Calculated properties

[rev-vdW-DF2] Al(CH2CHCH2)(CH3) on the Al/Ir-terminated (110) surface of IrAl: nearest-neighbour Al_ads–Ir_surf distance = 2.53 Å, shortest bond from adsorbate Al to surface Al = 2.60 Å, nearest-neighbour C_ads–Ir_surf distance = 2.20 Å, nearest-neighbour C_ads–Al_surf distance = 2.33 Å, longest C–C bond in the adsorbed species = 1.51 Å, maximum Al-C bond length within the adsorbate = 2.19 Å